Calculated properties

Ti$_6$AuGa$_5$ (space group Immm, no. 71), Ta at the Ti position (next to 2 Au, 6 Ga and 4 Ti), 1 out of 18
functional: DFT-PBEsol
electronic DOS in a window of about ±0.4 eV centered on the Fermi energy: 0.795 states/eV per atom

Sc4Pd2NiZn (space group R-3m), Cd substituting for Zn, 1 in 4
functional: HISS
electronic DOS in a window of about ±0.4 eV centered on the Fermi energy: 0.507 states/eV per atom

TiV5W2 (space group I4/mmm)
functional: rev-vdW-DF2
electronic DOS in a window of about ±0.4 eV centered on the Fermi energy: 1.411 states/eV per atom

PbSn$_2$HgTe$_4$ (space group P2/m, no. 10), In at the Sn position (site 2 of 2), doped with 25% indium
functional: DFT-r2SCAN
electronic DOS in a window of about ±0.4 eV centered on the Fermi energy: 0.364 states/eV per atom

Ta$_2$CuPtPd$_{12}$ (space group I4/mmm, no. 139)
functional: DFT-r2SCAN
electronic DOS in a window of about ±0.4 eV centered on the Fermi energy: 0.629 states/eV per atom

ZrNbS$_3$Te (space group Cm, no. 8)
functional: r²SCAN+D3(BJ)
electronic DOS in a window of about ±0.4 eV centered on the Fermi energy: 0.503 states/eV per atom

Y$_2$MnPt$_3$Ga$_4$ (space group P$\bar{4}$m2, no. 115), neutral Ga vacancy (site 1 of 3), 30-atom host supercell
functional: DFT-PBEsol
electronic DOS in a window of about ±0.4 eV centered on the Fermi energy: 0.561 states/eV per atom
spin polarization near the Fermi level: -12.32 %
total spin magnetic moment of the cell: 8.072 μ_B
largest on-site spin moment: 2.962 μ_B

Cr$_2$AgS$_4$ (space group I4$_1$/amd, no. 141), Hg at the Ag position, 1 out of 4
functional: rMS-RPBEl
electronic DOS in a window of about ±0.4 eV centered on the Fermi energy: 0.338 states/eV per atom
spin polarization near the Fermi level: 67.48 %
total spin magnetic moment of the cell: 21.28 μ_B
largest on-site spin moment: 2.903 μ_B

BaPdCuSb$_2$ (space group P4/nmm, no. 129)
functional: N12
electronic DOS in a window of about ±0.4 eV centered on the Fermi energy: 0.409 states/eV per atom

MnRuNiAl (space group F$\bar{4}$3m, no. 216), neutral Al on the Ru site, 32-atom host supercell
functional: DFT-PBEsol
electronic DOS in a window of about ±0.4 eV centered on the Fermi energy: 0.665 states/eV per atom
spin polarization near the Fermi level: 36.42 %
total spin magnetic moment of the cell: 31.93 μ_B
largest on-site spin moment: 3.190 μ_B

MnPdP (space group P31m)
functional: DFT-HSE06
electronic DOS in a window of about ±0.4 eV centered on the Fermi energy: 0.307 states/eV per atom
spin polarization near the Fermi level: 13.40 %
largest on-site spin moment: 3.727 μ_B

Hf3CN2 (space group P4/mmm), Pb substituting for Hf (next to 2 C and 4 N), 1 in 24
functional: DFT-PBEsol
electronic DOS in a window of about ±0.4 eV centered on the Fermi energy: 0.255 states/eV per atom

TaSn$_3$S$_4$Se$_4$ (space group P2/m, no. 10), neutral Se vacancy (next to 3 Sn), 24-atom host supercell
functional: r²SCAN+D3(BJ)
electronic DOS in a window of about ±0.4 eV centered on the Fermi energy: 0.252 states/eV per atom

CsRbHgF6 (space group P3m1), neutral rubidium self-interstitial (Rb_{i}), 27-site supercell
functional: optB86b-vdW
remark: doubtful: the average over energy may be far from the value at the Fermi level itself, and can even change the other way
electronic DOS in a window of about ±0.4 eV centered on the Fermi energy: 0.565 states/eV per atom

InAl5N5As (space group P3m1), Si substituting for N (site 1 of 5), 1 in 15
functional: DFT-r2SCAN
electronic DOS in a window of about ±0.4 eV centered on the Fermi energy: 0.062 states/eV per atom

Ti$_2$TaSi$_4$Ge$_2$ (space group C2, no. 5)
functional: HSE03
electronic DOS in a window of about ±0.4 eV centered on the Fermi energy: 0.265 states/eV per atom
energy of mixing ΔE$_{mix}$ (reference states: Ti$_2$TaGe$_6$ and Ti$_2$TaSi$_6$, both in space group C222): 15.26 meV/atom